When monoclinic AlBa2Ge (P21/m) is calculated with r2SCAN meta-GGA, the number of 5p electrons per barium atom in filled states is 6.0, the occupied Ba 5p band center relative to the Fermi level is -14.16 eV, the number of 3p electrons per aluminum atom in filled states is 2.6, the occupied Al 3p band center relative to the Fermi level is -1.92 eV, the number of 4s electrons per germanium atom in filled states is 1.5 and the occupied Ge 4s band center relative to the Fermi level is -8.04 eV.
We ran r2SCAN meta-GGA on cubic GdO6Ra2Sb (Fm-3m) and found that its Gd spin moment magnitude (with SOC) is 6.81 Bohr magnetons and its net spin magnetic moment including spin–orbit interaction is 6.97 μB per formula unit.
When monoclinic AgAuS (P21/m) is calculated with r2SCAN+rVV10, the heat of formation is 0.0 eV atom⁻¹.
We ran r2SCAN meta-GGA on rhombohedral Ga3NiRh4 (R-3m) and found that its mean atomic volume is 13 Å³/atom.
When orthorhombic Ga5IrSc6 (Cmmm) is calculated with r2SCAN meta-GGA, the mean atomic volume is 18 Å³/atom.
When rhombohedral AgFeO3 (R-3) is calculated with r2SCAN meta-GGA, the mean atomic spin moment of iron including its induced spin density is 2.99 Bohr magnetons.
We ran r2SCAN+U on tetragonal plutonium oxybromide (P4/nmm) and found that its number of 6d electrons per plutonium atom in filled states is 1.2, its normalized first moment of the occupied Pu 6d projected density of states about the VBM is -4.50 eV, its number of 5f electrons per plutonium atom in filled states is 5.2, its normalized first moment of the occupied Pu 5f projected density of states about the VBM is -1.04 eV, its number of 2p electrons per oxygen atom in filled states is 4.7 and its normalized first moment of the occupied O 2p projected density of states about the VBM is -4.23 eV.
When monoclinic Nb2PtS2Se4 (C2/m) is calculated with r2SCAN+rVV10, the elastic constant C11 is 43.9 GPa, the elastic constant C12 is 11.4 GPa, the elastic constant C13 is 22.0 GPa, the elastic constant C22 is 155 GPa, the elastic constant C23 is 29.4 GPa and the elastic constant C33 is 160 GPa.
We ran r2SCAN meta-GGA on U2Ni21B6 (Fm-3m) and found that its imaginary dielectric function ε2 (interband only) at 3 eV is 15 and its imaginary dielectric function ε2 (interband only) at 5 eV is 8.2.
When tetragonal Ag3Ba2CaSn4 (P-4m2) is calculated with r2SCAN meta-GGA, the reflectance at 450 nm is 47 %, the reflectance at 550 nm is 45 %, the reflectance at 633 nm is 50 % and the reflectance at 650 nm is 51 %.
When tetragonal CoRh2Sc3 (P4/mmm) is calculated with r2SCAN meta-GGA, the m(Co) is 1.24 Bohr magnetons and the m(Rh) is 0.04 Bohr magnetons.
We ran r2SCAN+rVV10 on monoclinic C14H11NO4 (C2/c) and found that its hull distance is 179 meV per atom, its atomization energy per atom is 5.29 eV atom⁻¹ and its density is 1.53 g/cm³.